MgCd2WO6 (space group R3), at 10 GPa / r²SCAN+D3(BJ)-ATM / one-third of the trace of the high-frequency dielectric tensor 4.951 / isotropically averaged refractive index n(λ → ∞) 2.225 / birefringence (n_e − n_o) -0.038
In2Ga3AlAs6 (space group P-4m2) / DFT (r2SCAN) (remark: without LO-TO splitting) / top zone-centre optical mode 372 1/cm
SnCs2BrCl3I2 (space group No. 42), biaxially strained by +2% in the (100) plane / DFT (PBEsol) (remark: doubtful) / one-third of the trace of the high-frequency dielectric tensor 3.811 / isotropically averaged refractive index n(λ → ∞) 1.952
Cr2SiMoC4 (space group No. 156) / mBEEF / DOS within ~0.2 eV of E_F 0.387 states/eV per atom / degree of spin polarisation around E_F 40.55 % / max. atomic spin moment m_s 2.324 μB